Calculated properties

RPBE on r2SCAN+rVV10 geometries gives a metal-ferroelectric-metal stack of (111)-oriented Pca2_1 Hf0.5Zr0.5O2 and Rh(111) electrodes at zero bias (6 cation planes thick, ordered alloy, fcc Rh strained to fit the film, abrupt single-domain model, polarization counted from cubic fluorite, with 1 O removed for each outermost cation at its top interface, polarized toward the top interface) (remark: not checked against measurements) a ΔΦ_Bn (top interface, vs. stoichiometric interface) of -0.72 eV.
LDA on r2SCAN+rVV10 geometries predicts that a metal-ferroelectric-metal stack of (111)-oriented Pca2_1 Hf0.5Zr0.5O2 and Pt(111) electrodes at zero bias (6 cation planes thick, ordered alloy, fcc Pt strained to fit the film, abrupt single-domain model, polarization counted from cubic fluorite, with 1/2 O added for each outermost cation at its top interface, polarized toward the top interface) (remark: not checked against measurements; an electrode reconstructed; the film became distorted at an interface; an electrode reconstructed in the reference capacitor) has a ΔΦ_Bn (top interface, vs. stoichiometric interface) of 1.07 eV.
RPBE on r2SCAN+rVV10 geometries gives a shorted capacitor of polar (Pca21) Hf0.5Zr0.5O2 (001) between O-ended RuO2(100) electrodes (8 cation planes thick, ordered alloy, rutile RuO2 strained to fit the film, abrupt single-domain model, polarization counted from cubic fluorite, with 1/2 H added for each outermost cation at its top interface, polarized away from the top interface) (remark: not checked against measurements; sensitive to spin; sensitive to spin in the reference capacitor; the reference film became distorted at an interface) a ΔΦ_Bn (top interface, vs. stoichiometric interface) of -0.56 eV.
LDA on r2SCAN+rVV10 geometries predicts that an orthorhombic (Pca2_1) Hf0.5Zr0.5O2(001) ferroelectric capacitor with Ti-terminated TiN(111) electrodes at zero bias (8 cation planes thick, ordered alloy, rock-salt TiN strained to fit the film, abrupt single-domain model, polarization counted from cubic fluorite, with V in place of all the outermost cations and 1/2 O added for each outermost cation at its top interface, polarized toward the top interface) (remark: not checked against measurements; sensitive to spin; the reference film became distorted at an interface) has a ΔΦ_Bn (top interface, vs. stoichiometric interface) of 1.34 eV.